[r²SCAN+rVV10] Si-rich a-SiN:H with 13 at.% H (Si₅₂N₅₆H₁₆ model), reaction Si-Si + HCl → Si-Cl + H-Si of one molecule with one Si-Si bond, transition state at a representative Si–Si bond (2.44 Å), attacked Si environment 3 N + 1 Si, leaving Si environment 3 N + 1 Si at 90°, 114° and 119° to the bond (remark: the glass is a bond-switching model): imaginary frequency ν‡ with the rest of the glass network frozen = 452 cm^-1, d(Si_attacked–Si_leaving) = 2.67 Å, distance of the molecule's chlorine atom from the attacked silicon atom = 2.86 Å, d(Cl_molecule–H_transferred) = 1.32 Å, Si···H distance (leaving atom to transferred atom) = 2.19 Å